ZrHSCl (No. 160) / r2SCAN+rVV10 / energy above the hull (EAH): 0.0 meV per atom / cohesive energy Ec: 4.76 eV atom⁻¹ / mass density: 3.90 g/cm³
rutile GeO2 (No. 136), vacancy–hydrogen complex (V(Ge)–H(i)) / DFT-HSE06 (remark: the host may rearrange around v_Ge–H_i(0); v_Ge–H_i can rearrange into a lower defect) / metastable (−1/0) thermodynamic transition level above the valence band edge: 1.56 eV / metastable (−1/0) thermodynamic transition level below the conduction band edge: 2.18 eV
h-BN, beryllium–magnesium complex (Be(B)–Mg(B)) / DFT-r2SCAN (remark: Be_B–Mg_B(0) has rearranged away from the named sites; Be_B–Mg_B(-1) has rearranged away from the named sites) / (−1/0) thermodynamic transition level above the valence band edge: 1.23 eV
ZrGa2I6 (No. 148) / DFT-HSE06 / computed Eg (monolayer): 1.79 eV
NbFeSe2 (No. 14) / r2SCAN+rVV10 / E_exfol: 21.8 meV/Å^2 / energy cost per atom of exfoliating a layer: 66 meV per atom / monolayer DOS at EF: 0.18 per eV per atom / single-layer band overlap: 0.12 eV / work function of the layer: 4.74 eV
IrGaS(0 1 0) surface (No. 31), outermost layer S, subsurface Ir, from the bulk band edges / DFT-HSE06 / conduction band minimum below the vacuum level: 5.72 eV
Ir3La2Sb4(0 0 1) surface (No. 62), outermost layer Sb, subsurface IrSb / DFT-r2SCAN / work function φ: 4.04 eV
Ho3TbS6 (No. 11), magnesium substitutional on holmium (Mg(Ho)), 2e site, x = 0.16, y = 0.25, z = 0.58, in the growth limit that most favours the defect / r2SCAN with HSE06 band edges (remark: further charges may be stable) / formation energy (charge +1, Fermi level at VBM): 0.84 eV / formation energy (charge -1, Fermi level at VBM): 1.28 eV
InDy3S6(1 0 0) surface (No. 58), outermost layer S, subsurface a half-occupied layer of Dy, DyS and 2 S, from the bulk band edges / DFT-r2SCAN (remark: 4f levels left out) / E_vac − E_VBM: 5.87 eV
Si2ON2 (Cmc21), interstitial Ti / DD-RSH-CAM / 0–0 transition energy for hole capture starting from charge state +1: 4.99 eV / lattice reorganization energy λ (h⁺ capture, initial q = +1): 0.84 eV / mean phonon energy ħω for hole capture at q = +1: 83 meV / Huang–Rhys factor S (lower bound, hole capture, q = +1): 10.1 / classical hole capture barrier (q = +1): 5.13 eV / peak emission energy Eem for hole capture at charge +1 (if radiative): 4.15 eV
Pb2Ti6O(10-10) surface (No. 164), outermost layer TiPb, subsurface 2 Ti / DFT-r2SCAN / scalar surface stress ½ Tr f (positive if tensile): 1.6 N/m
GeSiSe3 (No. 12) / r2SCAN+rVV10 / E_exfol: 19.0 meV/Å^2 / energy cost per atom of exfoliating a layer: 82 meV per atom / work function difference ΔΦ between the two faces of the monolayer: 0.22 eV / overall nucleus-to-nucleus thickness of the 2D sheet: 3.43 Å / layer-to-layer distance in the crystal: 5.82 Å
alpha-quartz SiO2, sulfur–vacancy complex (S(O)–V(O)) / DFT-HSE06 (remark: S_O–v_O(+2) has rearranged away from the named sites; S_O–v_O(+2) may not be converged; shallow levels aren't counted) / highest stable charge state: 2 e
In2SrP2 (No. 194), selenium substitutional on phosphorus (Se(P)), in the growth limit that most favours this defect / r2SCAN+rVV10 with HSE06 band edges (remark: further charges may be stable) / formation energy (charge +1, Fermi level at VBM): 0.76 eV / formation energy (charge -1, Fermi level at VBM): 2.83 eV
Mg6SnO8 (Fm-3m), Ho on Mg's site, in the growth that favours it most / r2SCAN with HSE06 band edges (remark: further charges may be stable; The perfect crystal gains by a distortion that a defect or a carrier set off in another calculation, so it is probably unstable at 0 K, and these numbers are for the undistorted form) / formation energy (charge +1, Fermi level at VBM): -1.62 eV / formation energy (charge -1, Fermi level at VBM): 10.00 eV
diamond-cubic Ge (Fd-3m), interstitial Cl, in the growth that favours it most / r2SCAN with HSE06 band edges / formation energy (charge +1, Fermi level at VBM): 2.76 eV / formation energy (charge 0, Fermi level at VBM): 3.52 eV / formation energy (charge -1, Fermi level at VBM): 4.41 eV